Computed values

DFT (r2SCAN) run on TaNbSi3C5 (P3m1), neutral lithium in an interstitial position, supercell size: 40 atoms finished: density of states within about 0.4 eV of the Fermi level = 0.289 states/eV per atom
hybrid DFT (HSE06) run on Sc6As5Te (C2/m), gallium incorporated on the scandium sublattice (site 2 of 2), substituted fraction x = 1/18 finished: density of states within about 0.4 eV of the Fermi level = 0.188 states/eV per atom
optB88-vdW run on HfTiSi (P31m), neutral silicon vacancy (next to 6 Hf and 3 Ti), supercell size: 27 atoms finished: density of states within about 0.4 eV of the Fermi level = 0.744 states/eV per atom
hybrid DFT (HSE06) run on In5GaP2Sb4 (P1), Sn substituting for In (site 3 of 5), 1 in 10 finished: density of states within about 0.4 eV of the Fermi level = 0.147 states/eV per atom